formula	symmetry	case	method	result
WO₂Cl₂ (tungstyl chloride)	#26	-3% [100] uniaxial strain, lateral dimensions fixed	rev-vdW-DF2	E(ε) − E(0) 2.780 meV per atom; axial stress under uniaxial loading (tensile positive) -1.129 GPa
TiMoN	#109	(001)-plane biaxial strain: +1.6%	SevenNet-l3i5 (machine-learned potential)	E(ε) − E(0) 8.017 meV per atom; average in-plane stress (tensile positive) 6.260 GPa
Mg₆S₃Te₂Se	#157	(0001)-plane biaxial strain: +1%	PET-OMAD-S (machine-learned potential)	E(ε) − E(0) 1.084 meV per atom; average in-plane stress (tensile positive) 0.655 GPa
GeSe (germanium(II) selenide)	-	2D sheet, +6% in-plane biaxial strain	PBE	E(ε) − E(0) 36.90 meV per atom; average in-plane stress (tensile positive) 1.954 N/m